At the HSE06//r²SCAN+rVV10 level, the reaction OH(surface) + HF(g) → F(surface) + H2O(g) on β-Si3N4(0001) with surface densities of 6.0 nm⁻² OH and 6.0 nm⁻² NH, following replacement of 4.0 nm⁻² OH with F (1.50 nm² supercell) (remark: not checked against measurements; the starting surface has a lower form) shows a coverage-averaged reaction energy, 0 → this coverage of -0.41 eV and an incremental reaction energy, averaged from 2.0 per nm² up to this coverage of -0.41 eV.
At the B2GP-PLYP-D3(BJ)//ωB97X-D3(BJ) level, the gas-phase electron-impact dissociative ionization e + TaCl5(C2H4) → TaCl4(C2H4)⁺ + Cl + 2e (remark: not checked against measurements) shows a thermodynamic threshold (T = 0 K) of 10.57 eV.